DFT results

With HISS+SOC, we obtain for C4H20B4F2N2O6 (P-1, triclinic) (under 3 GPa) (remark: doubtful) an orientationally averaged effective hole mass (harmonic average) of 5.890 mₑ.

With HSE06+D3, we obtain for C6Cl2N4S2 (P21/c, monoclinic) (remark: doubtful) an orientationally averaged effective hole mass (harmonic average) of 3.723 mₑ.

Calculations on Rb2PbTe2 (Ibam, orthorhombic) ((001) biaxial strain, ε = +1.5%) with r²SCAN yield an orientationally averaged effective hole mass (harmonic average) of 1.687 mₑ, a strain energy E_s of 1.702 meV/atom and an average in-plane stress (tensile positive) of 0.384 GPa.

With LDA, we obtain for GaAl7P2As6 (Pm) (+1% biaxial strain in the (100) plane) an orientationally averaged effective hole mass (harmonic average) of 0.245 mₑ.

With N12, we obtain for KTlO (C2/m) (+1.6% uniaxial strain along [100]) an orientationally averaged effective hole mass (harmonic average) of 1.720 mₑ.

With r2SCAN+rVV10, we obtain for Y3Lu3Ta2O14 (C2, monoclinic) (+1.2% [010]/[001] shear strain) an orientationally averaged effective hole mass (harmonic average) of 1.765 mₑ.

Calculations on smithsonite (ZnCO3) with r²SCAN yield an orientationally averaged effective hole mass (harmonic average) of 1.684 mₑ.

Calculations on H4MnSb3NS6 (R3, rhombohedral) with r²SCAN (remark: doubtful) yield an orientationally averaged effective hole mass (harmonic average) of 1.174 mₑ.